Calculated properties

crystal  case  theory  remark  result
amorphous Al2O3 with 7.2 OH per nm²  C atom (in C16H41HfN4; bonded to 2 H, N and C; C-N 1.46 Å, C-C 1.53 Å; one of 7 alike) of reacted Hf(NEt2)4 (turned into C16H41HfN4 (with H from the slab, on O)), coverage 0.45 per nm²  HSE06 ΔSCF on r2SCAN+rVV10 geometries  not checked against measurements; one small patch, and a learned potential made the glass; the surface is metastable, as it has a lower form; other products may be lower  core-level C 1s binding-energy shift (relative to C bonded to 2 H, N and C in gaseous Hf(NEt2)4, a mean over 8 such atoms) -0.32 eV
Si(100)-(2×1), with one NH2 and one H on each dimer, and every NH2 on the same side of the row  surface N atom (bonded to H and Si, and to C of the adsorbate; level with the adsorbate-free surface's top heavy atom) beside reacted CF2 (turned into CHF2 (with H from the slab, on N)), coverage 0.85 per nm²  HSE06 ΔSCF on r2SCAN+rVV10 geometries  other products may be lower  N 1s core ionization energy (relative to the vacuum level of the surface with no adsorbate, calibrated using one experimental peak) 403.23 eV